P$_{2}$Se (#8) by HSE06 hybrid DFT => computed E$_{gap}$ 1.05 eV